DFT results

AM05 run on LaNi2Ge2 (space group I4/mmm) finished: volume = 16.9 Å³/atom
SevenNet-0 (machine-learned potential) run on orthorhombic MnCoPtNi (space group Pmm2, #25) finished: bulk modulus = 148 GPa